DFT results

tetragonal Y3NbRu4 (1 1 0) surface [P4/mmm, No. 123], 4.6 Å film | PBEsol | density of states within about 0.2 eV of the Fermi level: 0.742 states/eV per atom
Mg8Bi [I4/mmm], (101) surface, 12.1 Å film | MS-PBEl | density of states within about 0.2 eV of the Fermi level: 0.482 states/eV per atom
tetragonal Ti4Fe [I4/m, No. 87] | OFR2 | density of states within about 0.2 eV of the Fermi level: 1.295 states/eV per atom
tetragonal YZrZn2 (1 1 0) surface [P4/mmm, No. 123], 4.8 Å film | HISS | density of states within about 0.2 eV of the Fermi level: 0.919 states/eV per atom
cubic PdNiSb (1 1 0) surface [F-43m, No. 216], 8.3 Å film | r²SCAN | density of states within about 0.2 eV of the Fermi level: 0.725 states/eV per atom
hexagonal HgP2 (11-20) surface [P6_3/mmc, No. 194], 9.9 Å film | r²SCAN (remark: doubtful) | density of states within about 0.2 eV of the Fermi level: 0.245 states/eV per atom
tetragonal RhPd3 (1 0 0) surface [I4/mmm, No. 139], 3.9 Å film | PBEsol (remark: doubtful: the average over energy may be far from the value at the Fermi level itself, and can even change the other way) | density of states within about 0.2 eV of the Fermi level: 2.158 states/eV per atom
tetragonal BaAuSn3 (1 0 0) surface [I4mm, No. 107], 7.5 Å film | r2SCAN+SOC (remark: doubtful) | density of states within about 0.2 eV of the Fermi level: 0.486 states/eV per atom
cubic CrRh3 [Pm-3m, No. 221] | r2SCAN+rVV10 | density of states within about 0.2 eV of the Fermi level: 0.961 states/eV per atom | mean Fermi velocity: 5.167 10⁵ m/s | spin polarisation near the Fermi level: 23.34 % | largest spin moment on one atom: 2.752 μB
orthorhombic Sc6NiZn5 (0 1 0) surface [Cmmm, No. 65], 6.9 Å film | r2SCAN+rVV10 | density of states within about 0.2 eV of the Fermi level: 1.014 states/eV per atom
triiron aluminide, (10-10) surface slab, about 9 Å thick ({10-10} on the underlying hexagonal axes) | PBEsol | density of states within about 0.2 eV of the Fermi level: 1.067 states/eV per atom | spin polarisation near the Fermi level: -6.20 % | largest spin moment on one atom: 2.285 μB
rhombohedral W4Mo3 (11-20) surface [R3m, No. 160], 4.4 Å film | HSE06 | density of states within about 0.2 eV of the Fermi level: 0.668 states/eV per atom
BaPdGe2 [R-3m], (11-20) surface, 6.4 Å film | HSE03+SOC (remark: doubtful) | density of states within about 0.2 eV of the Fermi level: 0.414 states/eV per atom
orthorhombic RhNi3Si2 (1 1 0) surface [Pmc2_1, No. 26], 9.6 Å film | r²SCAN | density of states within about 0.2 eV of the Fermi level: 0.519 states/eV per atom
hexagonal Mg2RuIn (0001) surface [P6_3/mmc, No. 194], 16.7 Å film | rev-vdW-DF2 | density of states within about 0.2 eV of the Fermi level: 0.589 states/eV per atom
IrB [P4/nmm], (100) surface, 12.8 Å film | PBEsol | density of states within about 0.2 eV of the Fermi level: 0.412 states/eV per atom
MgScHf [P4/nmm], (100) surface, 7.9 Å film | PBEsol | density of states within about 0.2 eV of the Fermi level: 1.254 states/eV per atom
orthorhombic Hf2BN [Cmcm, No. 63] | PBEsol | density of states within about 0.2 eV of the Fermi level: 0.272 states/eV per atom
tetragonal NbRu5Si4 (1 1 0) surface [P4/mmm, No. 123], 6.2 Å film | optB88-vdW (remark: doubtful) | density of states within about 0.2 eV of the Fermi level: 0.492 states/eV per atom
CaLaPd2As2 [P-3m1] | HSE06 | density of states within about 0.2 eV of the Fermi level: 0.211 states/eV per atom
WNiSi, (001) surface slab, about 10 Å thick (on the ordered crystal's own axes), with Ti for the outermost W | HSEsol | density of states within about 0.2 eV of the Fermi level: 0.545 states/eV per atom
monoclinic NiAl2 (1 0 0) surface [C2/m, No. 12], 12.8 Å film | r²SCAN (remark: doubtful) | density of states within about 0.2 eV of the Fermi level: 0.505 states/eV per atom
tetragonal MnFe3 [P4/mmm, No. 123] | PBEsol | density of states within about 0.2 eV of the Fermi level: 1.028 states/eV per atom | mean Fermi velocity: 2.515 10⁵ m/s | spin polarisation near the Fermi level: 42.18 % | largest spin moment on one atom: 2.294 μB
TiRhGe, (11-20) surface slab, about 9 Å thick (on the ordered crystal's own axes), with Cu for the outermost Rh | HSE06 | density of states within about 0.2 eV of the Fermi level: 0.451 states/eV per atom